Calculated properties

Ca$_{2}$HfTaN$_{4}$ in P2/m, monoclinic | r2SCAN | density of states at the Fermi level with spin-orbit coupling 0.19 per eV per atom | cohesive energy E$_{c}$ including the spin-orbit interaction 6.24 eV/atom
ZrPd$_{4}$Pt in Cmmm, orthorhombic | r2SCAN | density of states at the Fermi level with spin-orbit coupling 0.40 per eV per atom
Cs2LiEuI6 in Fm-3m | r²SCAN+rVV10 | density of states at the Fermi level with spin-orbit coupling 0.65 per eV per atom
PtAgB in R$\bar{3}$m, rhombohedral | r2SCAN | density of states at the Fermi level with spin-orbit coupling 0.10 per eV per atom
MgAuIn in F$\bar{4}$3m, cubic | r2SCAN | density of states at the Fermi level with spin-orbit coupling 0.38 per eV per atom
UCu5Sn in P63/mmc | r2SCAN | density of states at the Fermi level with spin-orbit coupling 0.41 per eV per atom
Sr$_{2}$AuBi$_{2}$ in C2/m, monoclinic | r²SCAN+rVV10 | density of states at the Fermi level with spin-orbit coupling 0.17 per eV per atom
RbH$_{2}$TeCl$_{8}$ in P$\bar{1}$, triclinic | r²SCAN+rVV10 | density of states at the Fermi level with spin-orbit coupling 0.31 per eV per atom
Pu4Cl5F4 in I4/m | r2SCAN | density of states at the Fermi level with spin-orbit coupling 0.90 per eV per atom
SrPd$_{2}$Au$_{3}$ in P6/mmm, hexagonal | r2SCAN | density of states at the Fermi level with spin-orbit coupling 0.28 per eV per atom
SrIrZn$_{2}$ in R3m, rhombohedral | r2SCAN | density of states at the Fermi level with spin-orbit coupling 0.52 per eV per atom
UPu3P4 in Pm-3m | r2SCAN | density of states at the Fermi level with spin-orbit coupling 1.01 per eV per atom
Ni$_{9}$InSb$_{2}$ in P4/mmm, tetragonal | r2SCAN | density of states at the Fermi level with spin-orbit coupling 0.36 per eV per atom
Sr4NTe2 in I4/mmm | r²SCAN+rVV10 | density of states at the Fermi level with spin-orbit coupling 0.40 per eV per atom
Ca3La2Ir2 in C2/m | r2SCAN | density of states at the Fermi level with spin-orbit coupling 0.42 per eV per atom | cohesive energy E$_{c}$ including the spin-orbit interaction 4.29 eV/atom
Ag$_{5}$Au$_{4}$ in I4/mmm, tetragonal | r2SCAN | density of states at the Fermi level with spin-orbit coupling 0.27 per eV per atom
Hf2Mn3Ge4 in Fmmm | r2SCAN | density of states at the Fermi level with spin-orbit coupling 0.34 per eV per atom
MgRu2Sn in Fm-3m | r2SCAN | density of states at the Fermi level with spin-orbit coupling 0.86 per eV per atom
Ti6SiBi2 in P-62m | r2SCAN | density of states at the Fermi level with spin-orbit coupling 0.62 per eV per atom
Hf2Au in I4/mmm | r2SCAN | density of states at the Fermi level with spin-orbit coupling 0.28 per eV per atom
BaPd3Bi2 in C2/m | r2SCAN | density of states at the Fermi level with spin-orbit coupling 0.50 per eV per atom
Hf$_{3}$CoAl$_{3}$Si$_{2}$ in P$\bar{6}$2m, hexagonal | r2SCAN | density of states at the Fermi level with spin-orbit coupling 0.42 per eV per atom | cohesive energy E$_{c}$ including the spin-orbit interaction 5.38 eV/atom
Ba$_{2}$Au$_{2}$In in C2/c, monoclinic | r2SCAN | density of states at the Fermi level with spin-orbit coupling 0.61 per eV per atom
Rb$_{2}$LaPaSe$_{4}$ in P2/m, monoclinic | r²SCAN+rVV10 | density of states at the Fermi level with spin-orbit coupling 0.53 per eV per atom